{"formula": "a free-standing (101) film of 8 cation layers cut from tetragonal (P42/nmc) Hf0.5Zr0.5O2", "case": "indexed on a 3.6 × 3.6 × 5.2 Å cell, Hf and Zr in alternate planes, with 4 × (O replaced by 2 F) on each face per 45 Å² cell", "xc": "r2SCAN+rVV10", "remark": "not checked against measurements; the film left that phase as it relaxed, and what it became depends on the search", "mean bond length of F bound to 1 cation (at the face with the lower vacuum level) [Å]": 1.88, "mean Bader charge of F bound to 1 cation (at the face with the lower vacuum level) [e]": -0.65, "mean M–(μ_2-F) bond distance on the face with the lower vacuum energy level [angstrom]": 2.14, "average Bader charge QB of fluorine with 2 neighbouring cations at the face where the vacuum level is lower [e]": -0.75, "mean M–(μ_3-F) bond distance on the face with the lower vacuum energy level [angstrom]": 2.26, "average Bader charge QB of fluorine with 3 neighbouring cations at the face where the vacuum level is lower [e]": -0.80}
{"formula": "a free-standing (111) film of 5 cation layers cut from monoclinic (P21/c) HfO2", "case": "with 1 × (O replaced by 2 F) on each face per 49 Å² cell", "xc": "r2SCAN+rVV10", "remark": "not checked against measurements", "average bond length of surface F bonded to 1 cation [angstrom]": 1.92, "average atoms-in-molecules (AIM) charge per surface F atom bonded to 1 cation [e]": -0.70, "⟨M–F⟩ bond length of 2-coordinated surface F atoms [angstrom]": 2.13, "mean Bader charge of 2-coordinate fluorine at the surface [e]": -0.76, "⟨M–O⟩ bond length of 2-coordinated surface O atoms [angstrom]": 1.99, "mean Bader charge of 2-coordinate oxygen at the surface [e]": -1.24}